We ran HSE06 ΔSCF on r2SCAN+rVV10 geometries on an N atom (in a molecule with no bond to the surface; bonded to 2 C and Si; accepting an H bond from O; one of 3 alike) of intact adsorbed SiH(NMe2)3 on hydroxylated (0001) surface of α-Al2O3 with a bridging OH density of 15.3 nm⁻² (areal coverage of 0.73 per square nanometer) (remark: not checked against measurements) and found that its core-level N 1s binding-energy shift (relative to N bonded to 2 C and Si in gaseous SiH(NMe2)3) is -0.99 eV.
We ran r2SCAN ΔSCF on the B-Al pair (B_{N}–Al_{B}) in h-BN in P6_3/mmc (at the measured lattice, charge 0, atom: N with 2 B at 1.42 to 1.43 Å and 1 Al at 1.80 Å, 1.8 Å from the defect) (remark: such values missed their lab check) and found that its core-level N 1s binding-energy shift (relative to the perfect crystal) is -1.16 eV, its initial-state part of the N 1s shift (relative to the perfect crystal) is -0.91 eV and its final-state (screening) part of the N 1s shift (relative to the perfect crystal) is -0.25 eV.
When an N atom (in C4H13N2OSi; bonded to 2 C and Si; one of 2 alike) of the adsorbed product of the step O-SiH(NMe2)2* + H2O2 → O-Si(NMe2)2(OH)* + H2O (earlier: SiH(NMe2)3 binds at O-H and loses NMe2 as HNMe2) on silanol-terminated SiO2 (α-cristobalite, (101) face) with 4.9 single ≡Si–OH sites per nm² (areal coverage of 0.61 per square nanometer) is calculated with HSE06 ΔSCF on r2SCAN+rVV10 geometries (remark: not checked against measurements; the product may have lower forms), the core-level N 1s binding-energy shift (relative to N bonded to 2 C and Si in gaseous SiH(NMe2)3) is 0.54 eV.
When an N atom (in C2H6N; bonded to 2 C, and to 2 Cu of the surface) of the adsorbed product of the step Ti(NMe2)4 → Ti(NMe2)3* + NMe2* on adsorbate-free Cu (100) facet (areal coverage of 0.99 per square nanometer) is calculated with PBEsol ΔSCF on r2SCAN+rVV10 geometries (remark: not checked against measurements; the product may have lower forms), the core-level N 1s binding-energy shift (relative to N bonded to 2 C and Ti in gaseous Ti(NMe2)4, after adding the adsorbate-free surface's work function) is -0.30 eV.